Simulation summary

unimolecular rate theory on r2SCAN-D4//PBE0-D3(BJ) run on gaseous SiBrI3, 10 Pa in 100 Pa N2 (remark: the same calculation in ωB97M-V missed its lab check on main-group rates) finished: log10 of the upper limit to the total single-step unimolecular decomposition rate in s⁻¹ at 100 °C = -19.4, log10 of the upper limit to the total single-step unimolecular decomposition rate in s⁻¹ at 200 °C = -12.4, log10 of the upper limit to the total single-step unimolecular decomposition rate in s⁻¹ at 300 °C = -8.0, log10 of the upper limit to the total single-step unimolecular decomposition rate in s⁻¹ at 400 °C = -5.0, lower bound on the temperature at which the total one-step unimolecular decomposition rate reaches 0.01 s⁻¹ = 550 °C
unimolecular rate theory on PBE0-D3(BJ) run on gaseous MoO2, 10 Pa in 100 Pa N2 (remark: the same calculation in ωB97M-V missed its lab check on main-group rates) finished: log10 of the upper limit to the total single-step unimolecular decomposition rate in s⁻¹ at 100 °C = -74.0, log10 of the upper limit to the total single-step unimolecular decomposition rate in s⁻¹ at 200 °C = -56.3, log10 of the upper limit to the total single-step unimolecular decomposition rate in s⁻¹ at 300 °C = -44.8, log10 of the upper limit to the total single-step unimolecular decomposition rate in s⁻¹ at 400 °C = -36.8
unimolecular rate theory on r2SCAN-D4//PBE0-D3(BJ) run on gaseous CH3CH2CCH, 10 Pa in 100 Pa of N2 (remark: the same calculation in ωB97M-V missed its lab check on main-group rates; faster routes may be missing) finished: log10 of the upper limit to the total single-step unimolecular decomposition rate in s⁻¹ at 100 °C = -21.2, log10 of the upper limit to the total single-step unimolecular decomposition rate in s⁻¹ at 200 °C = -12.9, log10 of the upper limit to the total single-step unimolecular decomposition rate in s⁻¹ at 300 °C = -7.7, log10 of the upper limit to the total single-step unimolecular decomposition rate in s⁻¹ at 400 °C = -4.2, lower bound on the temperature at which the total one-step unimolecular decomposition rate reaches 0.01 s⁻¹ = 485 °C
unimolecular rate theory on ωB97M(2)//PBE0-D3(BJ) run on gaseous Ru(C6H6)(tmm), 10 Pa in 100 Pa of N2, tmm: trimethylenemethane (remark: the same calculation in ωB97M-V missed its lab check on main-group rates; far from the other functionals) finished: log10 of the upper limit to the total single-step unimolecular decomposition rate in s⁻¹ at 100 °C = -28.7, log10 of the upper limit to the total single-step unimolecular decomposition rate in s⁻¹ at 200 °C = -18.7, log10 of the upper limit to the total single-step unimolecular decomposition rate in s⁻¹ at 300 °C = -12.2, log10 of the upper limit to the total single-step unimolecular decomposition rate in s⁻¹ at 400 °C = -7.6, lower bound on the temperature at which the total one-step unimolecular decomposition rate reaches 0.01 s⁻¹ = 585 °C
unimolecular rate theory on CCSD(T)//PBE0-D3(BJ) run on gaseous Al(CH3)Cl2, 10 Pa in 100 Pa of N2 (remark: the same calculation in ωB97M-V missed its lab check on main-group rates) finished: log10 of the upper limit to the total single-step unimolecular decomposition rate in s⁻¹ at 100 °C = -30.7, log10 of the upper limit to the total single-step unimolecular decomposition rate in s⁻¹ at 200 °C = -20.6, log10 of the upper limit to the total single-step unimolecular decomposition rate in s⁻¹ at 300 °C = -14.1, log10 of the upper limit to the total single-step unimolecular decomposition rate in s⁻¹ at 400 °C = -9.7, lower bound on the temperature at which the total one-step unimolecular decomposition rate reaches 0.01 s⁻¹ = 730 °C
unimolecular rate theory on PBE0-D3(BJ) run on gaseous Al(CH3)2Cp, 10 Pa in 100 Pa N2 (remark: the same calculation in ωB97M-V missed its lab check on main-group rates) finished: log10 of the upper limit to the total single-step unimolecular decomposition rate in s⁻¹ at 100 °C = -24.8, log10 of the upper limit to the total single-step unimolecular decomposition rate in s⁻¹ at 200 °C = -15.9, log10 of the upper limit to the total single-step unimolecular decomposition rate in s⁻¹ at 300 °C = -9.8, log10 of the upper limit to the total single-step unimolecular decomposition rate in s⁻¹ at 400 °C = -5.5, lower bound on the temperature at which the total one-step unimolecular decomposition rate reaches 0.01 s⁻¹ = 510 °C
unimolecular rate theory on PBE0-D3(BJ) run on gaseous CH2CHCHCCH2, 10 Pa in 100 Pa N2 (remark: the same calculation in ωB97M-V missed its lab check on main-group rates; faster routes may be missing) finished: log10 of the upper limit to the total single-step unimolecular decomposition rate in s⁻¹ at 100 °C = -30.7, log10 of the upper limit to the total single-step unimolecular decomposition rate in s⁻¹ at 200 °C = -20.5, log10 of the upper limit to the total single-step unimolecular decomposition rate in s⁻¹ at 300 °C = -13.9, log10 of the upper limit to the total single-step unimolecular decomposition rate in s⁻¹ at 400 °C = -9.2, lower bound on the temperature at which the total one-step unimolecular decomposition rate reaches 0.01 s⁻¹ = 645 °C
unimolecular rate theory on CCSD(T)//PBE0-D3(BJ) run on gaseous CF2CCHC(CF2)OH, 10 Pa in 100 Pa N2 (remark: the same calculation in ωB97M-V missed its lab check on main-group rates; faster routes may be missing) finished: log10 of the upper limit to the total single-step unimolecular decomposition rate in s⁻¹ at 100 °C = -31.6, log10 of the upper limit to the total single-step unimolecular decomposition rate in s⁻¹ at 200 °C = -21.4, log10 of the upper limit to the total single-step unimolecular decomposition rate in s⁻¹ at 300 °C = -14.7, log10 of the upper limit to the total single-step unimolecular decomposition rate in s⁻¹ at 400 °C = -10.0, lower bound on the temperature at which the total one-step unimolecular decomposition rate reaches 0.01 s⁻¹ = 680 °C
unimolecular rate theory on CCSD(T)//PBE0-D3(BJ) run on gaseous CH3CH(CH3)CH2CH(CH3)CH3, 10 Pa in 100 Pa of N2 (remark: the same calculation in ωB97M-V missed its lab check on main-group rates) finished: log10 of the upper limit to the total single-step unimolecular decomposition rate in s⁻¹ at 100 °C = -29.5, log10 of the upper limit to the total single-step unimolecular decomposition rate in s⁻¹ at 200 °C = -18.8, log10 of the upper limit to the total single-step unimolecular decomposition rate in s⁻¹ at 300 °C = -11.8, log10 of the upper limit to the total single-step unimolecular decomposition rate in s⁻¹ at 400 °C = -6.9, lower bound on the temperature at which the total one-step unimolecular decomposition rate reaches 0.01 s⁻¹ = 540 °C
unimolecular rate theory on CCSD(T)//PBE0-D3(BJ) run on gaseous CHCOH, 10 Pa in 100 Pa of N2 (remark: the same calculation in ωB97M-V missed its lab check on main-group rates; faster routes may be missing) finished: log10 of the upper limit to the total single-step unimolecular decomposition rate in s⁻¹ at 100 °C = -28.2, log10 of the upper limit to the total single-step unimolecular decomposition rate in s⁻¹ at 200 °C = -19.6, log10 of the upper limit to the total single-step unimolecular decomposition rate in s⁻¹ at 300 °C = -14.0, log10 of the upper limit to the total single-step unimolecular decomposition rate in s⁻¹ at 400 °C = -10.2
unimolecular rate theory on ωB97M-V//PBE0-D3(BJ) run on gaseous CO, 10 Pa in 100 Pa N2 (remark: this method missed its lab check on main-group rates) finished: log10 of the upper limit to the total single-step unimolecular decomposition rate in s⁻¹ at 100 °C = -143.3, log10 of the upper limit to the total single-step unimolecular decomposition rate in s⁻¹ at 200 °C = -111.6, log10 of the upper limit to the total single-step unimolecular decomposition rate in s⁻¹ at 300 °C = -90.9, log10 of the upper limit to the total single-step unimolecular decomposition rate in s⁻¹ at 400 °C = -76.4
unimolecular rate theory on CCSD(T)//PBE0-D3(BJ) run on gaseous SiF3I, 10 Pa in 100 Pa N2 (remark: the same calculation in ωB97M-V missed its lab check on main-group rates) finished: log10 of the upper limit to the total single-step unimolecular decomposition rate in s⁻¹ at 100 °C = -29.9, log10 of the upper limit to the total single-step unimolecular decomposition rate in s⁻¹ at 200 °C = -20.6, log10 of the upper limit to the total single-step unimolecular decomposition rate in s⁻¹ at 300 °C = -14.6, log10 of the upper limit to the total single-step unimolecular decomposition rate in s⁻¹ at 400 °C = -10.5
unimolecular rate theory on r2SCAN-D4//PBE0-D3(BJ) run on gaseous SiO, 10 Pa in 100 Pa N2 (remark: the same calculation in ωB97M-V missed its lab check on main-group rates) finished: log10 of the upper limit to the total single-step unimolecular decomposition rate in s⁻¹ at 100 °C = -101.5, log10 of the upper limit to the total single-step unimolecular decomposition rate in s⁻¹ at 200 °C = -78.6, log10 of the upper limit to the total single-step unimolecular decomposition rate in s⁻¹ at 300 °C = -63.7, log10 of the upper limit to the total single-step unimolecular decomposition rate in s⁻¹ at 400 °C = -53.2
unimolecular rate theory on ωB97M(2)//PBE0-D3(BJ) run on gaseous CFCOH, 10 Pa in 100 Pa N2 (remark: the same calculation in ωB97M-V missed its lab check on main-group rates; faster routes may be missing) finished: log10 of the upper limit to the total single-step unimolecular decomposition rate in s⁻¹ at 100 °C = -24.4, log10 of the upper limit to the total single-step unimolecular decomposition rate in s⁻¹ at 200 °C = -16.6, log10 of the upper limit to the total single-step unimolecular decomposition rate in s⁻¹ at 300 °C = -11.5, log10 of the upper limit to the total single-step unimolecular decomposition rate in s⁻¹ at 400 °C = -8.1, lower bound on the temperature at which the total one-step unimolecular decomposition rate reaches 0.01 s⁻¹ = 705 °C
unimolecular rate theory on CCSD(T)//PBE0-D3(BJ) run on gaseous Al(MeCp)Cl2, 10 Pa in 100 Pa of N2 (remark: the same calculation in ωB97M-V missed its lab check on main-group rates) finished: log10 of the upper limit to the total single-step unimolecular decomposition rate in s⁻¹ at 100 °C = -16.6, log10 of the upper limit to the total single-step unimolecular decomposition rate in s⁻¹ at 200 °C = -10.4, log10 of the upper limit to the total single-step unimolecular decomposition rate in s⁻¹ at 300 °C = -6.3, log10 of the upper limit to the total single-step unimolecular decomposition rate in s⁻¹ at 400 °C = -3.4, lower bound on the temperature at which the total one-step unimolecular decomposition rate reaches 0.01 s⁻¹ = 460 °C
unimolecular rate theory on CCSD(T)//PBE0-D3(BJ) run on gaseous CH3CN, 10 Pa in 100 Pa of N2 (remark: the same calculation in ωB97M-V missed its lab check on main-group rates; faster routes may be missing) finished: log10 of the upper limit to the total single-step unimolecular decomposition rate in s⁻¹ at 100 °C = -40.5, log10 of the upper limit to the total single-step unimolecular decomposition rate in s⁻¹ at 200 °C = -28.9, log10 of the upper limit to the total single-step unimolecular decomposition rate in s⁻¹ at 300 °C = -21.3, log10 of the upper limit to the total single-step unimolecular decomposition rate in s⁻¹ at 400 °C = -16.1
unimolecular rate theory on ωB97M(2)//PBE0-D3(BJ) run on gaseous TiI3, 10 Pa in 100 Pa N2 (remark: the same calculation in ωB97M-V missed its lab check on main-group rates) finished: log10 of the upper limit to the total single-step unimolecular decomposition rate in s⁻¹ at 100 °C = -25.5, log10 of the upper limit to the total single-step unimolecular decomposition rate in s⁻¹ at 200 °C = -17.6, log10 of the upper limit to the total single-step unimolecular decomposition rate in s⁻¹ at 300 °C = -12.5, log10 of the upper limit to the total single-step unimolecular decomposition rate in s⁻¹ at 400 °C = -9.0, lower bound on the temperature at which the total one-step unimolecular decomposition rate reaches 0.01 s⁻¹ = 780 °C
unimolecular rate theory on CCSD(T)//PBE0-D3(BJ) run on gaseous CH3CHCCCH2, 10 Pa in 100 Pa N2 (remark: the same calculation in ωB97M-V missed its lab check on main-group rates; faster routes may be missing) finished: log10 of the upper limit to the total single-step unimolecular decomposition rate in s⁻¹ at 100 °C = -28.9, log10 of the upper limit to the total single-step unimolecular decomposition rate in s⁻¹ at 200 °C = -19.1, log10 of the upper limit to the total single-step unimolecular decomposition rate in s⁻¹ at 300 °C = -12.6, log10 of the upper limit to the total single-step unimolecular decomposition rate in s⁻¹ at 400 °C = -8.0, lower bound on the temperature at which the total one-step unimolecular decomposition rate reaches 0.01 s⁻¹ = 600 °C
unimolecular rate theory on ωB97M(2)//PBE0-D3(BJ) run on gaseous BH2OCH(CH2N(CH3)2)(CH3), 10 Pa in 100 Pa of N2 (remark: the same calculation in ωB97M-V missed its lab check on main-group rates; faster routes may be missing) finished: log10 of the upper limit to the total single-step unimolecular decomposition rate in s⁻¹ at 100 °C = -23.2, log10 of the upper limit to the total single-step unimolecular decomposition rate in s⁻¹ at 200 °C = -14.7, log10 of the upper limit to the total single-step unimolecular decomposition rate in s⁻¹ at 300 °C = -8.6, log10 of the upper limit to the total single-step unimolecular decomposition rate in s⁻¹ at 400 °C = -4.4, lower bound on the temperature at which the total one-step unimolecular decomposition rate reaches 0.01 s⁻¹ = 470 °C
unimolecular rate theory on ωB97M(2)//PBE0-D3(BJ) run on gaseous cyclo[C(C(CH2)(CH3))CHCHC(CH3)CHCH], 10 Pa in 100 Pa of N2 (remark: the same calculation in ωB97M-V missed its lab check on main-group rates; faster routes may be missing) finished: log10 of the upper limit to the total single-step unimolecular decomposition rate in s⁻¹ at 100 °C = -35.5, log10 of the upper limit to the total single-step unimolecular decomposition rate in s⁻¹ at 200 °C = -24.5, log10 of the upper limit to the total single-step unimolecular decomposition rate in s⁻¹ at 300 °C = -17.3, log10 of the upper limit to the total single-step unimolecular decomposition rate in s⁻¹ at 400 °C = -12.2, lower bound on the temperature at which the total one-step unimolecular decomposition rate reaches 0.01 s⁻¹ = 755 °C
unimolecular rate theory on ωB97M(2)//PBE0-D3(BJ) run on gaseous cyclo[C(CH2CH3)CH2CH2CHCHCH], 10 Pa in 100 Pa N2 (remark: the same calculation in ωB97M-V missed its lab check on main-group rates; faster routes may be missing) finished: log10 of the upper limit to the total single-step unimolecular decomposition rate in s⁻¹ at 100 °C = -22.3, log10 of the upper limit to the total single-step unimolecular decomposition rate in s⁻¹ at 200 °C = -13.6, log10 of the upper limit to the total single-step unimolecular decomposition rate in s⁻¹ at 300 °C = -7.9, log10 of the upper limit to the total single-step unimolecular decomposition rate in s⁻¹ at 400 °C = -3.9, lower bound on the temperature at which the total one-step unimolecular decomposition rate reaches 0.01 s⁻¹ = 460 °C
unimolecular rate theory on CCSD(T)//PBE0-D3(BJ) run on gaseous ZnCl2, 10 Pa in 100 Pa N2 (remark: the same calculation in ωB97M-V missed its lab check on main-group rates) finished: log10 of the upper limit to the total single-step unimolecular decomposition rate in s⁻¹ at 100 °C = -48.4, log10 of the upper limit to the total single-step unimolecular decomposition rate in s⁻¹ at 200 °C = -35.9, log10 of the upper limit to the total single-step unimolecular decomposition rate in s⁻¹ at 300 °C = -27.8, log10 of the upper limit to the total single-step unimolecular decomposition rate in s⁻¹ at 400 °C = -22.1
unimolecular rate theory on ωB97M-V//PBE0-D3(BJ) run on gaseous PF3, 10 Pa in 100 Pa N2 (remark: this method missed its lab check on main-group rates) finished: log10 of the upper limit to the total single-step unimolecular decomposition rate in s⁻¹ at 100 °C = -62.5, log10 of the upper limit to the total single-step unimolecular decomposition rate in s⁻¹ at 200 °C = -46.6, log10 of the upper limit to the total single-step unimolecular decomposition rate in s⁻¹ at 300 °C = -36.2, log10 of the upper limit to the total single-step unimolecular decomposition rate in s⁻¹ at 400 °C = -29.0
unimolecular rate theory on ωB97M(2)//PBE0-D3(BJ) run on gaseous Pt(CH2CHCH2)2, 10 Pa in 100 Pa N2 (remark: the same calculation in ωB97M-V missed its lab check on main-group rates) finished: log10 of the upper limit to the total single-step unimolecular decomposition rate in s⁻¹ at 100 °C = -20.2, log10 of the upper limit to the total single-step unimolecular decomposition rate in s⁻¹ at 200 °C = -11.7, log10 of the upper limit to the total single-step unimolecular decomposition rate in s⁻¹ at 300 °C = -6.2, log10 of the upper limit to the total single-step unimolecular decomposition rate in s⁻¹ at 400 °C = -2.3, lower bound on the temperature at which the total one-step unimolecular decomposition rate reaches 0.01 s⁻¹ = 410 °C
unimolecular rate theory on CCSD(T)//PBE0-D3(BJ) run on gaseous CH3OH, 10 Pa in 100 Pa of N2 (remark: the same calculation in ωB97M-V missed its lab check on main-group rates) finished: log10 of the upper limit to the total single-step unimolecular decomposition rate in s⁻¹ at 100 °C = -37.7, log10 of the upper limit to the total single-step unimolecular decomposition rate in s⁻¹ at 200 °C = -26.8, log10 of the upper limit to the total single-step unimolecular decomposition rate in s⁻¹ at 300 °C = -19.7, log10 of the upper limit to the total single-step unimolecular decomposition rate in s⁻¹ at 400 °C = -14.8
unimolecular rate theory on ωB97M-V//PBE0-D3(BJ) run on gaseous WCl6, 10 Pa in 100 Pa of N2 (remark: this method missed its lab check on main-group rates; spin-orbit coupling is treated only roughly) finished: log10 of the upper limit to the total single-step unimolecular decomposition rate in s⁻¹ at 100 °C = -7.5, log10 of the upper limit to the total single-step unimolecular decomposition rate in s⁻¹ at 200 °C = -2.4, log10 of the upper limit to the total single-step unimolecular decomposition rate in s⁻¹ at 300 °C = 0.5, log10 of the upper limit to the total single-step unimolecular decomposition rate in s⁻¹ at 400 °C = 2.3, lower bound on the temperature at which the total one-step unimolecular decomposition rate reaches 0.01 s⁻¹ = 210 °C
unimolecular rate theory on ωB97M-V//PBE0-D3(BJ) run on gaseous CH3C(O)CHO, 10 Pa in 100 Pa N2 (remark: this method missed its lab check on main-group rates; faster routes may be missing) finished: log10 of the upper limit to the total single-step unimolecular decomposition rate in s⁻¹ at 100 °C = -23.1, log10 of the upper limit to the total single-step unimolecular decomposition rate in s⁻¹ at 200 °C = -14.5, log10 of the upper limit to the total single-step unimolecular decomposition rate in s⁻¹ at 300 °C = -9.1, log10 of the upper limit to the total single-step unimolecular decomposition rate in s⁻¹ at 400 °C = -5.5, lower bound on the temperature at which the total one-step unimolecular decomposition rate reaches 0.01 s⁻¹ = 540 °C
unimolecular rate theory on PBE0-D3(BJ) run on gaseous Al(Me-amd)Cl2, 10 Pa in 100 Pa of N2, Me-amd: N,N'-dimethylacetamidinate (remark: the same calculation in ωB97M-V missed its lab check on main-group rates) finished: log10 of the upper limit to the total single-step unimolecular decomposition rate in s⁻¹ at 100 °C = -21.7, log10 of the upper limit to the total single-step unimolecular decomposition rate in s⁻¹ at 200 °C = -14.2, log10 of the upper limit to the total single-step unimolecular decomposition rate in s⁻¹ at 300 °C = -9.3, log10 of the upper limit to the total single-step unimolecular decomposition rate in s⁻¹ at 400 °C = -5.9, lower bound on the temperature at which the total one-step unimolecular decomposition rate reaches 0.01 s⁻¹ = 560 °C